First-principles data

- As2TeS2 (C2/m), scheme: MBD, parts: chains: HSE06+TS TS-corrected HSE06 chain–chain binding energy E<sub>bind</sub> 270 meV/Å